With RPBE, we obtain for Ag self-diffusion along the Σ11 (113)[1-10] symmetric tilt grain boundary in fcc Ag (remark: the same calculation in r2SCAN missed its lab check) an energy required to form an Ag vacancy of 0.58 eV and an Ag self-interstitial atom formation energy of 1.52 eV.